Simulation summary

Task: estimate the transition-state theory on optB88-vdW//r2SCAN+rVV10 result for HfCl4 adsorbed on a full inhibitor layer of CF3C2H4SH (bound by CF3C2H4SH → C3H4SF3* + ½ H2; 6.1 per nm²) on bare W(110) (1.48 nm² cell, gas at 10 Pa) (remark: not checked against measurements; with estimated vibrations).
Answer: log10 of the equilibrium fractional coverage by the intact molecule, ignoring reactions (250 °C) -9.2

Q: What does transition-state theory on rev-vdW-DF2//r2SCAN+rVV10 give for (cyclopentadienyl)trimethoxohafnium adsorbed on a full inhibitor layer of aniline (bound by aniline + OH* → C6H6N* + H2O; 4.2 per nm²), less one molecule per cell, on amorphous HfO2 film surface with an areal OH density of 6.7/nm² (cell footprint 1.19 nm², gas pressure set to 10 Pa) (remark: not checked against measurements; it binds more strongly between the inhibitors; one patch of a glass that a learned potential made; rates may be too high at low temperature; with estimated vibrations)?
A: The log10 of the equilibrium fractional coverage by the intact molecule, ignoring reactions (250 °C) is -7.5.

Task: estimate the transition-state theory on optB88-vdW//r2SCAN+rVV10 result for dicarbonyl(methylcyclopentadienyl)(nitrosyl)molybdenum adsorbed on a full inhibitor layer of bis(dimethylamino)dimethylsilane (bound by SiMe2(NMe2)2 → SiC4H12N* + C2H6N*; 1.1 per nm²) on clean TiN(100) (cell footprint 1.78 nm², gas pressure set to 10 Pa) (remark: not checked against measurements; it binds more strongly between the inhibitors; with estimated vibrations).
Answer: log10 of the equilibrium fractional coverage by the intact molecule, ignoring reactions (250 °C) -2.9

Task: estimate the transition-state theory on HSE06-D3(BJ)//r2SCAN+rVV10 result for tricarbonyl(trimethylenemethane)ruthenium adsorbed on a full inhibitor layer of phenol (bound by phenol + OH* → C6H5O* + H2O; 4.1 per nm²) on amorphous SiO2 film surface with an areal OH density of 4.1/nm² (cell footprint 1.45 nm², gas pressure set to 10 Pa) (remark: not checked against measurements; one patch of a glass that a learned potential made; the slab has a lower form; with estimated vibrations).
Answer: log10 of the equilibrium fractional coverage by the intact molecule, ignoring reactions (250 °C) -9.2